Formula & Symmetry & Case & Functional & Remark & Result \\
\hline
CrIr$_{4}$ & - & film with its surfaces parallel to the (110) planes, ~8 Å thick ({210} of the parent cubic lattice), outermost Ir replaced by Co & HSE06 hybrid DFT & - & total magnetic moment per atom 1.04 μB per atom \\
Rb$_{4}$Au$_{2}$O & C2/m & - & r2SCAN+D3(BJ) & - & atomic volume 31.8 Å^3/atom \\
Ca$_{3}$Ag$_{3}$As$_{2}$Sb & P$\bar{6}$2m & - & PET-OMat-S (machine-learned potential) & - & Hill shear modulus 31.58 GPa; VRH-averaged elastic modulus E 79.61 GPa; C$_{11}$ 94.09 GPa; C$_{12}$ 27.84 GPa; C$_{13}$ 40.61 GPa; C$_{33}$ 93.47 GPa \\
Pt$_{7}$Ni$_{4}$ & P$\bar{1}$ & (100) slab, 4.5 Å thin film & BEEF-vdW & - & total magnetic moment per atom 0.38 μB per atom \\
InGaSeTe & P63mc & - & DFT-LDA & doubtful: it includes the strain energy of another functional's geometry & ΔH$_{f}$ -0.37 eV per atom \\
LaY$_{2}$Pd$_{9}$ & P4/mmm & N$_\text{i}$ (q = 0) center, 24-atom supercell, referenced to the pure elements & vdW-DF3-opt1 & doubtful: it includes the strain energy of another functional's geometry & defect formation energy 1.22 eV \\
Bi$_{2}$InSe$_{4}$Cl & C2/m & V$_\text{Se}$ (q = 0) center (next to 1 Bi and 2 In), 24 atoms per supercell & HSE06 hybrid DFT & doubtful & calculated widest band gap in the vicinity of the Fermi level 1.498 eV; calculated HOMO-LUMO gap 0.000 eV \\
Fe$_{7}$CoB$_{4}$ & Amm2 & Co$_\text{Fe}$ (q = 0) center (site 5 of 5), 36-atom supercell, referenced to the pure elements & PET-OMat-S (machine-learned potential) & - & defect formation energy 0.09 eV \\
Ti$_{2}$IrGe$_{2}$ & C2/m & (001) slab, 8.4 Å thin film & HSE06 hybrid DFT & - & work function Φ 4.04 eV \\
BaOsCoO$_{6}$ & P312 & - & HSE06 hybrid DFT & - & calculated E$_{gap}$ 1.68 eV \\
Pt$_{4}$Au & I4/m & (110) slab, 13.3 Å thin film & PET-OMAD-S (machine-learned potential) & - & surface energy per unit area 2.15 J/m2 \\
ScCuOS & P4/nmm & (100) slab, 7.2 Å thin film & HISS & doubtful: the cells may differ in a second way, such as a distortion that only some of them made, so their differences needn't come from the stated change & calculated direct gap E$_{g}$,dir 2.987 eV \\
Ti$_{3}$VSi$_{8}$ & C2 & Bi$_\text{Si}$ center (site 5 of 6), 1 of 24 replaced & BEEF-vdW & doubtful: it includes the strain energy of another functional's geometry & substitutional energy 3.43 eV \\
Hf$_{5}$IrGa$_{2}$ & Fmmm & V$_\text{Ga}$ (q = 0) center, 32-atom supercell, referenced to the pure elements & SOGGA & doubtful: it includes the strain energy of another functional's geometry & defect formation energy 2.51 eV \\
Sc6ZnSe5 & C2/m & - & r2SCAN meta-GGA & - & average DOS within approximately ±0.4 eV of the Fermi level 0.391 states/eV per atom \\
Sr$_{2}$As & I4/mmm & - & r2SCAN+D4 & - & ΔH$_{f}$ -1.04 eV per atom \\